Q: What does PBEsol give for Cu$_{2}$CeSiGe [I4mm, No. 107] (remark: doubtful)?
A: The density of states within about 0.2 eV of the Fermi level is 1.054 states/eV per atom and the spin polarisation near the Fermi level is 40.34 %.

Task: estimate the PBE result for eta2-AlCu [C2/m].
Answer: density of states within about 0.2 eV of the Fermi level 0.217 states/eV per atom and energy relative to the P-1 structure -0.89 meV/atom

Task: estimate the LDA result for Fe7Co [Cmmm] (+3.6% shear strain between [010] and [001]).
Answer: density of states within about 0.2 eV of the Fermi level 0.974 states/eV per atom, spin polarisation near the Fermi level 16.15 % and largest spin moment on one atom 2.453 μB

Q: What does PBE give for NiPtCoFe [Pmmm, No. 47]?
A: The density of states within about 0.2 eV of the Fermi level is 0.675 states/eV per atom, the spin polarisation near the Fermi level is -40.81 % and the largest spin moment on one atom is 2.839 μB.